Simulation summary

At the DFT (LDA) level, Al5 Ir4 [P-1] (on the lattice of Ag4Al5) shows a computed E_gap of 0.00 eV.
According to optB88-vdW, Cd2 Mg1 Te7 Zn4 [R3m] has a computed Eg^dir of 0.870 eV.
At the HSE03 level, gamma-TiAl [P4/mmm] shows a DOS near EF (about ±0.2 eV) of 0.609 states/eV per atom and a Fermi-surface average of vF of 5.005 10⁵ m/s.
At the DFT (PBEsol) level, rhombohedral KNbO3 (-2% biaxial strain in the (10-10) plane) shows a lowest q = 0 optical phonon frequency ν_opt (minus sign if imaginary) of 114.1 1/cm, an average electronic part of the relative permittivity of 5.648 and a long-wavelength index of refraction (isotropic average) of 2.377. As measured, unstrained KNbO3 (Amm2) has an electronic permittivity of 4.69 and a refractive index of 2.33 (at 633 nm).